Computed values

InGaZnO4 in the amorphous state, Ga atom (bonded to 4 O; 3.41 Å from the defect) at interstitial H (charge -1; as H on metal; nearest metals In at 1.9 Å, In at 2.0 Å, Ga at 3.2 Å, Ga at 3.3 Å and Ga at 3.4 Å) / r²SCAN (remark: such values missed their lab check; a learned potential made the glass; usually not the lowest form at this charge; includes a lasting rearrangement of the glass) / NQCC C_Q for Ga-71 22.8 MHz / η_Q 0.79